DFT results

HSE06 on r2SCAN geometries predicts that an O atom (bonded to 3 In; 3.41 Å from the defect) at an O vacancy holding one H (charge -1; as H on metal; the missing O was bonded to 2 In and 1 Ga; nearest metals Ga at 1.9 Å, In at 2.0 Å, In at 2.2 Å, Zn at 3.3 Å and Zn at 3.4 Å) in amorphous InGaZnO4 of low density (4.75 g/cm³) (remark: such values missed their lab check; a learned potential made the glass; the structure isn't a minimum in HSE06; metals trap two of the electrons, and in HSE06 such forms are almost never as stable as charge +1) has a ¹⁷O quadrupole coupling C_Q (eQV_zz/h) of 5.38 MHz.